Calculated properties

Q: What does HSE06 on r2SCAN+rVV10 geometries give for an unsupported 8-cation-layer (110) slab cleaved from ferroelectric o-HfO₂ (Pca21) (36 Å² surface cell with 1 O chemisorbed on each side in a peroxide configuration, polar along [001]) (remark: not checked against measurements)?
A: The surface energy (mean of both faces, relative to the crystal and free O2 at 0 K) is 1.7 J/m2, the energy relative to the bulk monoclinic (P21/c) phase and free O2 at 0 K is 562.6 meV per cation, the energy of the crystal that it was cut from relative to the bulk monoclinic (P21/c) phase is 72.4 meV per cation, the energy change from the bare film (per O added as a peroxide, taking up O2, negative if favorable) is 0.130 eV, the magnitude of the difference between its faces' vacuum levels is 1.95 eV and the change in ionisation energy from the bare film (from the bulk band edge, mean of both faces) is 1.49 eV.

Task: estimate the one-shot HSE06 on r2SCAN+rVV10 orbitals and geometries result for a free-standing (111) film of 5 cation layers cut from polar orthorhombic (Pca21) Hf0.5Zr0.5O2 (polar axis c, Hf and Zr in alternate planes, with 2 H2O taken up on each face and 1 × (H⁺ taken off on the positive face and H⁺ added on the negative face) per 45 Å² cell) (remark: not checked against measurements).
Answer: surface energy (mean of both faces, relative to the crystal and free H2O at 0 K) 0.4 J/m2, energy relative to the bulk monoclinic (P21/c) phase and free H2O at 0 K 169.1 meV per cation, energy of the crystal that it was cut from relative to the bulk monoclinic (P21/c) phase 66.1 meV per cation and energy change from the bare film (per cell, taking up H2O, negative if favorable) -5.280 eV

Q: What does HSE06 on r2SCAN+rVV10 geometries give for an unsupported 6-cation-layer (010) slab cleaved from ferroelectric o-ZrO₂ (Pca21) (polar axis along c, 2 O replaced by NH on each surface per 27 Å² cell) (remark: not checked against measurements)?
A: The surface energy (mean of both faces, relative to the crystal and free NH3 and H2O at 0 K) is 2.7 J/m2, the energy relative to the bulk monoclinic (P21/c) phase and free NH3 and H2O at 0 K is 829.3 meV per cation, the energy of the crystal that it was cut from relative to the bulk monoclinic (P21/c) phase is 62.7 meV per cation and the energy change from the bare film (per O replaced by NH, taking up NH3 and giving off H2O, negative if favorable) is 0.839 eV.

Task: estimate the HSE06 on r2SCAN+rVV10 geometries result for a (100)-cut slab of B1-MgO (Fm-3m) with 4 cationic layers and vacuum on both sides (nothing adsorbed on either face) (remark: not checked against measurements).
Answer: surface energy (mean of both faces) 1.0 J/m2, energy relative to the bulk rock salt (Fm-3m) phase 267.1 meV per cation and magnitude of the difference between its faces' vacuum levels 0.00 eV

Q: What does LDA on rescaled PBEsol geometries give for the (320) surface plane of W (wolfram) (space group Im3̄m) (off-cut from (110), not reconstructed) (remark: not checked against measurements)?
A: The surface energy is 4.0 J/m2.
In the lab, W (Im-3m) shows a mean surface energy of 2.9 J/m² (crystal-vapour).

Task: estimate the LDA on r2SCAN+rVV10 geometries result for a free-standing (001)-oriented anatase TiO₂ film (I41/amd, 10 cation layers thick) (nothing adsorbed on either face) (remark: not checked against measurements).
Answer: surface energy (mean of both faces) 1.3 J/m2 and magnitude of the difference between its faces' vacuum levels 0.01 eV

Q: What does r2SCAN+rVV10//rev-vdW-DF2 give for the (213) surface plane of Al₃Ti (titanium trialuminide) (space group I4/mmm) (outer planes as cut: Ti/Al/Al/Al at depths of 0.0/0.4/0.7/1.1 Å, axes: 3.8 × 3.8 × 8.6 Å) (remark: not checked against measurements)?
A: The surface energy (at mid-range chemical potentials) is 2.4 J/m2.

Q: What does one-shot HSE06 on r2SCAN+rVV10 orbitals and geometries give for a free-standing rutile (P42/mnm) SnO₂(101) slab with 5 cation layers (nothing adsorbed on either face) (remark: not checked against measurements)?
A: The surface energy (mean of both faces) is 1.6 J/m2 and the energy relative to the bulk rutile (P42/mnm) phase is 557.1 meV per cation.